1. monoclinic Ba1 O4 [C2/c]: r2SCAN+rVV10 V/N 14.1 Å^3/atom
2. trigonal hafnium titanium carbide (HfTi2C3) [P-3m1]: r²SCAN Wulff-shape surface energy Σγ_hkl A_hkl/ΣA_hkl 1.758 J/m^2, Wulff area ratio A_{hkl}/A_total for the dominant form 100 %, Wulff shape flatness 1, elongation of the equilibrium morphology 1, sphericity (Wulff construction) 0.81, ΔEf (5 nm particle) -0.793 eV/atom